DFT results

| Compound | Case | Functional | Remark | Shortest interfacial C-Ta bond, adsorbate C to substrate Ta [angstrom] | Shortest interfacial O-Ta bond, adsorbate O to substrate Ta [angstrom] | Shortest interfacial N-Ta bond, adsorbate N to substrate Ta [angstrom] | Largest N-O bond length change upon adsorption [angstrom] | Largest Co-N bond length change upon adsorption [angstrom] | Largest C-O bond length change upon adsorption [angstrom] |
|---|---|---|---|---|---|---|---|---|---|
| Co(CO)3(NO) adsorbed on bare cubic TaN(100), distorted | coverage 0.65 per nm², intact | r2SCAN+rVV10 | a lower magnetic state wasn't used; distant slab atoms move, so it may depend on the cell's size; the thin slab distorts; the surface is metastable, as it has a lower form | 2.20 | 1.92 | 1.93 | 0.322 | 0.294 | 0.118 |